{"compound": "MgSn₂O₃", "space_group": "C2/m", "method": "DFT-HSE06", "calculated band gap [eV]": 2.4}
{"compound": "C40 vanadium disilicide(11-20) slab", "system": "slab thickness = 7.5 Å", "method": "HISS", "calculated band gap [eV]": 0.0, "lab value": "bulk VSi2 (P6222): band gap 0 eV (a metal, no gap)"}
{"compound": "Zr₃O", "space_group": "R-3c", "method": "r²SCAN+rVV10", "calculated band gap [eV]": 0.0}
{"compound": "Nb₂MoAl₁₂", "space_group": "Cm", "method": "DFT-PBEsol", "calculated band gap [eV]": 0.0}
{"compound": "SrPdP", "space_group": "P63/mmc", "system": "(11-20) surface, 6.1 Å film", "method": "DFT-HSE06", "calculated band gap [eV]": 0.0}
{"compound": "Ba₂RhH₅", "space_group": "I4mm", "method": "r²SCANh", "calculated band gap [eV]": 1.0}
{"compound": "zinc monoselenide (ZnSe)", "space_group": "R3m", "system": "(11-20) surface, slab thickness = 6.0 Å", "method": "DFT-HSE06", "calculated band gap [eV]": 3.1, "lab value": "bulk ZnSe (sphalerite, F-43m): band gap 2.58 eV (at Γ)"}
{"compound": "LaAuZn₂(001) slab", "space_group": "Cmcm", "system": "slab thickness = 6.8 Å", "method": "DFT-HSE06", "calculated band gap [eV]": 0.0}